DFT results

Compound, Symmetry, System, Method, Cubic forces at classical thermal displacements percent of harmonic, Four phonon percent of heat carrying phonons scattering, Tunnelling percent of conductivity
monoclinic AlVO₃, "P2₁/m, #11", calculated at 300 K, r2SCAN+U, 13, 2, 1
orthorhombic Gd₅Lu₃O₁₂, "I2₁2₁2₁, #24", calculated at 300 K, r2SCAN, 15, 3, 7